Calculated properties

Compound; Space group; System; Theory; Calculated band gap Eg [eV]
cubic Ti2AlO4; Fd-3m, no. 227; at 12 GPa; DFT-PBEsol; 0.0
Ba2ZrPbO6; P4/mmm; -; DFT-PBEsol; 1.1
tetragonal Cs2SrV4O12; P4/mmm, no. 123; +3% strain applied along the [001] axis; PBEsol0; 4.8
monoclinic CrPtTe4; P2/m, no. 10; at 2 GPa; DFT (r2SCAN); 0.0